{"compound": "α-quartz SiO2(0001) with 9.7 F per nm²", "system": "etch step (*O)2SiF2 + CH3F(g) → (*O)SiF3 + *OCH3 (CH3F breaking the Si-O back bond), 1.44 nm² cell", "method": "RPBE//r²SCAN+rVV10", "remark": "not checked against measurements", "initial-state adsorption energy E_ad (negative for binding) [eV]": 0.14, "energy change on forming the product from the separated reactants [eV]": 1.22, "ΔE_r for the best of the sites examined (separated reactants to product) [eV]": 1.08}
{"compound": "H-terminated Si(110)", "system": "reaction GeCl4(g) + H* → GeCl3* + HCl(g) (exchange with a surface group; the two bonds swap partners) at a surface Si atom, 1.25 nm² cell", "method": "rev-vdW-DF2//r²SCAN+rVV10", "remark": "not checked against measurements", "reactant E_ad (negative for exothermic adsorption) [eV]": -0.34, "reaction energy after byproduct desorption, relative to the separated reactants [eV]": -0.07, "reaction energy from isolated reactants to adsorbed products (before desorption) [eV]": -0.33, "E_des of the gas-phase product [eV]": 0.26}
{"compound": "Si₀.₅Ge₀.₅(100)-(2×1) surface, each dimer atom capped by one Cl", "system": "etch step (*Si)2GeCl2 + HCl(g) → (*Si)GeCl3 + *SiH (HCl breaking the Ge-Si back bond; once the site has reacted with 1 Cl2), at a site where one Ge atom starts bonded to Cl at 2.14, Cl at 2.24, Si at 2.37, Si at 2.46 Å, 1.22 nm² cell", "method": "RPBE//r²SCAN+rVV10", "remark": "not checked against measurements; includes the strain of a crowded layer; one random arrangement of the alloy", "binding energy of the reactant on the surface before reaction (negative if bound) [eV]": 0.07, "energy of the product relative to the separated reactants [eV]": -0.12}